compound & theory & remark & result \\
\hline
MgS(100) on an YCrO₃(001) substrate & r2SCAN+rVV10 & - & interface separation energy 1.13 J m⁻²; shortest nearest-neighbour distance across the interface 2.04 angstrom; interface dipole barrier 0.0497 eV \\
interface between Pd and BP(110) & r2SCAN with HSE06 band edges & this method failed a lab check: a barrier's change between two contacts on one III–V crystal; this method failed a lab check: a barrier's change between two nitrides or other such compounds on Si or Ge & electron barrier height 1.25 eV; hole barrier height 0.697 eV \\
SrTiO₃(110) covered by InSb(110), fit 2 & r2SCAN+rVV10 with HSE06 band edges & - & VBM of InSb relative to SrTiO₃ 2.53 eV; CBM of InSb relative to SrTiO₃ -0.718 eV \\
Cu(111) on a BPO₄(100) substrate & r2SCAN+rVV10 & - & shortest nearest-neighbour distance across the interface 2.29 angstrom; interface dipole barrier 0.630 eV \\
GaO₂H(100) on a K₂HgO₂(001) substrate, fit 2 & r2SCAN+rVV10 & - & interface separation energy 0.506 J m⁻²; shortest nearest-neighbour distance across the interface 0.979 angstrom; interface dipole barrier 2.44 eV \\
Bi₄Se₃(0001) on a MgCl₂(0001) substrate & r2SCAN+rVV10 & this method failed a lab check: work of separation & interface separation energy 0.176 J m⁻² \\
Pm-3m ScAl3(100) on I41/amd Mg2NF(100), fit 3 & r2SCAN+rVV10 with HSE06 band edges & this method failed a lab check: a barrier's change between two metals on one substrate & electron barrier height 0.778 eV; hole barrier height 2.89 eV \\
Fm-3m CaF2(111) on Cmc21 Si2N2O(010) & r2SCAN+rVV10 with HSE06 band edges & - & VBM of CaF₂ relative to Si₂N₂O -3.87 eV; CBM of CaF₂ relative to Si₂N₂O -1.03 eV \\
Pm-3m BaMoO3(100) on R-3m CuAlO2(01-12) & r2SCAN+rVV10 & this method failed a lab check: work of separation & interface separation energy 1.77 J m⁻² \\
Cd₃Ru/a-ZrO₂ gate stack & r²SCAN & a learned potential made the glass & work function of the separated electrode 3.83 eV; unrelaxed work of separation 0.572 J m⁻² \\
monolayer GeS on Zn(10-10) & r2SCAN+rVV10 & - & shift of the vacuum level caused by the 2D overlayer -0.109 eV \\
hexagonal MoTe₂(0001) covered by RbPrSe₂(101̄4) & r2SCAN+rVV10 with HSE06 band edges & 4f levels left out & VBM of RbPrSe₂ relative to MoTe₂ -0.00115 eV; CBM of RbPrSe₂ relative to MoTe₂ 1.31 eV \\